DFT results

PBE0-D3(BJ) gives gaseous MoCl2(OiPr)3 a dipole moment of 2.92 D, a HOMO energy of -6.23 eV, a computed HOMO-LUMO gap of 3.15 eV, a zero-point energy of 781.8 kJ/mol, a standard entropy at 298 K of 648 J/(mol K) and a harmonic wavenumber of the strongest infrared band of 1013 cm-1.
HSE06 predicts that the (Ge_{Si} + O_{N}) complex in beta-silicon nitride (charge 0, spin 1/2, on the N site with 3 Si at a mean 1.73 Å, about Cs symmetry, nucleus: Ge with 3 N at 1.84 to 1.86 Å, part of the defect and with the most spin) (remark: this charge is never the stable one; the isotropic part lacks core polarization) has a principal ⁷³Ge hyperfine value (smallest in size) of -489 MHz, a principal ⁷³Ge hyperfine value (middle in size) of -489 MHz and a principal ⁷³Ge hyperfine value (largest in size) of -557 MHz.
BEEF-vdW on rev-vdW-DF2 geometries predicts that an ordered monolayer of the thiol C2H6S (R-SH → RS* + ½ H2, R = ethyl) on bare Ag(111) (3.97 molecules per nm², 2 per cell) (remark: this kind of calculation missed its lab check; without the metal adatoms that real thiolates bind; such changes were mostly too negative) has a change in work function on coating of -0.38 eV.
HSE06 on r2SCAN+rVV10 geometries gives Ti-doped polar orthorhombic HfO2 (Pca2₁) with Ti on 6.25% of cation sites ((001) film at -3% biaxial strain, one quasi-random Hf30Ti2O64 cell, lowest unconstrained path found for polarization reversal in 32 formula units) (remark: not checked against measurements; the path passes a structure below both polar states) a switching barrier of 29.3 meV per formula unit.